At the r2SCAN level, a freestanding 1.24-nm-thick (111)-oriented thin film of TiSi2 in Fddd (a the shortest and c the longest lattice parameter, 20-atomic-layer film, Si-terminated top and bottom by a cut 0.28 Å above the next Si layer, H coverage of 4.4 atoms/nm² as an ordered layer on the top face) (remark: not checked against measurements; for the clean film: partly reconstructed from the ideal cut) shows an energy of adsorption per hydrogen atom from 1/2 H2, negative when bound, neglecting zero-point vibrations of -0.34 eV. At the r2SCAN level, a freestanding 2.94-nm-thick (110)-oriented thin film of MoSi2 in I4/mmm (13-atomic-layer slab, ordered H adsorption on the top side at a coverage of 5.6 × 10¹⁴ atoms/cm²) (remark: not checked against measurements) shows an energy of adsorption per hydrogen atom from 1/2 H2, negative when bound, neglecting zero-point vibrations of -0.25 eV.